Q: What does rev-vdW-DF2 give for Hf(CH3O)(MeCp)2(NH3) adsorbed on Hf/N-terminated HfN(100)?
A: The maximum C–C bond distance in the adsorbate is 1.50 Å, the hafnium–oxygen bond length in the adsorbate is 2.15 Å, the carbon–oxygen bond length in the adsorbate is 1.42 Å and the hafnium–nitrogen bond length in the adsorbate is 2.48 Å.

Q: What does rev-vdW-DF2 give for Co(EtCp)2 adsorbed on Co/Si-terminated CoSi2(110)?
A: The maximum C–C bond distance in the adsorbate is 1.54 Å and the longest intra-adsorbate Co-C bond length is 2.07 Å.